{"compound": "DyPS₄", "space_group": "I4₁/acd", "system": "Liᵢ, in the growth that favours it most", "method": "r2SCAN with HSE06 band edges", "remark": "further charges may be stable", "formation energy for EF in the middle of the band gap [eV]": 0.53}
{"compound": "pyrite-type GeN2", "space_group": "Pa-3", "system": "S on N's site, in equilibrium with the phases into which the crystal would decompose", "method": "r2SCAN with HSE06 band edges", "remark": "further charges may be stable", "formation energy for EF in the middle of the band gap [eV]": 4.01}